## rhombohedral Ba2BiCl [R-3m]
evGW0@r2SCAN results
theoretical band gap: 1.75 eV

## monoclinic NiPt2PdSi4 [Pm]
DFT (r2SCAN) results
theoretical band gap: 0.00 eV

## cubic W3Au [Pm-3n], uniaxial strain ε = -0.8% along [111]
HISS results
theoretical band gap: 0.00 eV

## orthorhombic C6H11AuCl2S3 [P212121]
DD-RSH-CAM results
theoretical band gap: 6.29 eV

## tetragonal Fe5CoPd2Ni2 [P4/mmm], -1% (001) biaxial strain
HISS results
theoretical band gap: 0.00 eV

## triclinic HfZr3Si8 [P-1]
HSE12 results
theoretical band gap: 0.00 eV

## tetragonal TiCo2 [I41/amd]
DFT (PBEsol) results
theoretical band gap: 0.00 eV

## Mn4CuTe8 [F-43m]
HSE03 results
theoretical band gap: 0.00 eV

## trigonal Ga7AlTeSe7 [P3m1]
evGW0@PBEsol results
theoretical band gap: 1.61 eV

## TaAg3 [Fm-3m]
hybrid DFT (HSE06) results
theoretical band gap: 0.00 eV

## hexagonal ZrRhGa [P-62m]
HISS results
theoretical band gap: 0.00 eV

## Sc2TiN3 [Cmcm]
TM results
theoretical band gap: 0.00 eV